At the RPBE//r²SCAN+rVV10 level, the reaction O-H* + Ti(OiPr)4 → O-Ti(OiPr)3* + iPrOH (first ligand exchange) on OH-covered a-Ta2O5 with 4.7 OH nm⁻² (1.27 nm² simulation cell) (remark: r2SCAN+rVV10 missed its lab check on barriers; one patch of a glass that a learned potential made; the path ends above the lowest product, and the step's own rise may be far lower) shows an overall kinetic barrier for reaction and desorption (largest cumulative climb between any state and a later one) of 0.69 eV.
According to ωB97M-V/SMD//B3LYP-D4 with no outer waters, aqueous [Bi(C2H3O2)(OH)(H2O)4]⁺ (pentagonal pyramidal, singlet, ligand bound by 1 carboxyl O; ligand, in any protonation state: acetate) has an intrinsic atomic orbital (IAO) charge of the Bi atom of 1.77 e, an intrinsic atomic orbital charge on the acetate ligand of -0.63 e, a mean net charge per inner-sphere water molecule in the intrinsic atomic orbital basis of 0.10 e, a partial charge on the hydroxide ligand from intrinsic atomic orbital analysis of -0.54 e and a highest IAO charge on any H atom of 0.430 e.
According to LAK on r²SCAN geometries, an H atom (of a hydroxyl; nearest O at 0.978 and 1.96 Å; its O has Ga at 2.03 Å (which has 5 O), Ga at 2.05 Å (6 O), Ga at 2.28 Å (6 O)) at interstitial H (charge +1; as a hydroxyl; nearest metals Ga at 2.4 Å, Ga at 2.5 Å, In at 2.7 Å, Ga at 2.9 Å and Ga at 3.0 Å) in amorphous In-Ga-Zn-O (In:Ga:Zn = 2:3:1) (remark: such values missed their lab check, which had only other elements; a learned potential made the glass) has a ²H quadrupole coupling constant C_Q of 0.252 MHz and an electric-field-gradient (EFG) asymmetry η of 0.09.
At the HSE06 hybrid DFT level, the oxygen vacancy complexed with fluorine in the vicinity of the interface of amorphous Al2O3 with bixbyite-type In2O3(001) (0.0 Å from interface 1, on the bixbyite In2O3 side) (remark: one site in one model; not checked against measurements) shows a binding energy (positive if bound) relative to interstitial F 7.2 Å into the bixbyite In2O3 (Fermi level at the VBM of bixbyite In2O3) of 4.32 eV.
At the HSE06 hybrid DFT level, As on Si's site next to Si on C's site in 4H-SiC (space group P63mc) (4H polytype, charge 0, spin 1/2, on the hexagonal site of C and the quasi-cubic site of Si, about Cs symmetry, nucleus: C with 3 Si at 1.87 to 1.88 Å and 1 As at 1.97 Å, 1.97 Å from the atom with the most spin, mean of 2 alike) (remark: this charge is never the stable one) shows a ¹³C hyperfine A-tensor eigenvalue closest to zero of 65.2 MHz, a middle principal component of the carbon-13 HFC tensor (ordered by magnitude) of 65.6 MHz, a principal ¹³C hyperfine coupling constant of largest magnitude of 94.3 MHz and a core-polarization contribution to the ¹³C isotropic hyperfine coupling constant of -9.79 MHz.
According to r²SCAN on HSE06 geometries, the complex formed by a W-for-Hf substitution and a Mg-for-Hf substitution in HfZrO4 (space group Pc) (polar orthorhombic phase, Hf and Zr in alternate (001) planes, charge -1, spin 1/2, about C1 symmetry, nucleus: Zr with 7 O at 2.02 to 2.26 Å, 3.44 Å from the atom with the most spin) (remark: hardly checked against measurements for such a metal; the isotropic part lacks core polarization; in a test radical the isotropic part was over 25% off the all-electron value) has a ⁹¹Zr anisotropic hyperfine coupling constant b (A∥ = a + 2b) of 0.54 MHz.
At the PW6B95-D3(BJ)//ωB97X-D3(BJ) level, the gas-phase reaction WCl5 + SiH3OH → W(OSiH3)Cl4 + HCl (second reactant: a molecular model of a lone silanol, in its smallest model; surface modeled: silica) (remark: not checked against measurements; strong spin-orbit coupling is left out) shows an enthalpy change of the reaction at 298 K of -38.8 kJ/mol.
At the HSE06 on r²SCAN geometries level, an O atom (bonded to 2 In and 2 Zn; to 2 In and 1 Zn without the defect; 3.90 Å from the defect) at interstitial H (charge +1; as a hydroxyl; nearest metals Zn at 2.4 Å, Zn at 2.6 Å, Zn at 2.8 Å, Ga at 2.9 Å and In at 3.0 Å) in amorphous In-Ga-Zn oxide (In:Ga:Zn = 1:1:2) (remark: such values missed their lab check; a learned potential made the glass; includes a lasting rearrangement of the glass) shows a ¹⁷O quadrupolar coupling constant C_Q of -2.07 MHz.
At the HSE06 ΔSCF on r²SCAN+rVV10 geometries level, a surface O atom (bonded to 2 Hf, and to Hf of the adsorbate; 0.1 Å below the adsorbate-free surface's top heavy atom; one of 2 alike) beside the adsorbed product of the step O-H* + O-Hf(C5H5)(NMe2)2* → (O)2Hf(C5H5)(NMe2)* + HNMe2 (earlier: HfCp(NMe2)3 binds at O-H and loses NMe2 as HNMe2) on OH-terminated m-HfO2(001) (7.6 bridging OH nm⁻²) (0.95 nm⁻² coverage) (remark: its lab check passed, but had no case like this; the product may have lower forms) shows an O 1s binding energy (referenced to the vacuum level of the adsorbate-free surface, calibrated to one measured line) of 535.02 eV and an O 1s CLS relative to the substrate component of -0.29 eV.
According to PBEsol on r²SCAN+rVV10 geometries, anatase-phase TiO2 with 1 Er substituted for Ti and 1 H inserted interstitially in a cell of 16 formula units (lowest-energy configuration found, zero stress, space group Pm, axes of the ideal anatase cell with a ≤ b) (remark: not checked against measurements) has a mean Born effective charge Z*aa of Ti of 6.26 e, a bb component of the Born effective charge tensor averaged over Ti sites of 6.38 e, a mean Z*cc(Ti) of 5.58 e, a mean Born effective charge Z*aa of Er of 3.97 e, a bb component of the Born effective charge tensor averaged over Er sites of 4.48 e and a mean Z*cc(Er) of 4.17 e.
According to RPBE, the In–vacancy pair moving on the Au sublattice in fcc Au (path: the lowest for long-range travel) has an Em of 0.45 eV.
According to RPBE//rev-vdW-DF2, the reaction AlH(CH3)2* → Al(CH3)2* + H* on Al-terminated Al3Ta(110) precovered with 8.6 CH3 per nm² (1.4 nm² cell) (remark: an adsorbed state may be short-lived; the layer has a lower arrangement that the search missed; the layer rearranges into a higher form than its reference, and a lower one may exist) has an activation barrier relative to the adsorbed reactant of 2.48 eV.
At the r2SCAN meta-GGA level, brittle cleavage on a (111) plane containing an interstitial fluorine layer in Rh (space group Fm-3m) (4.0 F atoms/nm² (1 per 4 primitive surface cells), charge-neutral supercell, cleaved between atomic layers 2.19 Å apart) (remark: not checked against measurements; r2SCAN probably overstates the clean faces' magnetism) shows a rigid ΔW_sep per F atom (doped minus pure crystal) of -3.85 eV, a peak tensile stress in unrelaxed cleavage of 17.7 GPa and a relative change in cohesive strength (peak traction) vs. the pure crystal of -48.8 %.
At the r2SCAN meta-GGA level, a Zn atom (bonded to 4 O; 2.19 Å from the defect) at an O vacancy holding one H (charge +1; as H on metal; the missing O was bonded to 4 Zn; nearest metals Zn at 1.9 Å, Zn at 1.9 Å, Zn at 1.9 Å, Zn at 2.2 Å and Ga at 3.4 Å) in amorphous In-Ga-Zn-O (In:Ga:Zn = 5:1:6) (remark: not checked against measurements; a learned potential made the glass; without the cell's charged background, about 0.2 eV higher per unit of positive charge; with the core hole its sign may differ) shows an initial-state Zn 1s core-level binding energy shift relative to the Zn average in the defect-free film of 0.20 eV and an initial-state zinc 1s core-electron binding energy minus that of the same atom without the defect of 0.51 eV.
At the PBE0-D3(BJ)//ωB97X-D3(BJ) level, the association complex formed by PtF6 and In(CH3)3 in the gas phase before they exchange ligands to yield Pt(CH3)F5 and In(CH3)2F (in the S = 1 spin state) (remark: not checked against measurements; strong spin-orbit coupling is left out) shows an enthalpy relative to the separated reactants at 298 K of -360.9 kJ/mol.
At the rev-vdW-DF2//r²SCAN+rVV10 level, the etch step (*Si)2SiCl2 + Cl(g) → (*Si)SiCl3 + *Si• (Cl• breaking the Si-Si back bond; once the site has reacted with 1 Cl2) on Si0.5Ge0.5(100)-(2×1), with one Cl on each dimer atom (at a site where one Si atom starts bonded to Cl at 2.04, Cl at 2.06, Si at 2.33, Si at 2.34 Å, 1.22 nm² cell) (remark: not checked against measurements; includes the strain of a crowded layer; one random arrangement of the alloy; without the halogen atom's spin-orbit coupling) shows an E_ads of the reactant prior to reaction (more negative = stronger binding) of -0.52 eV.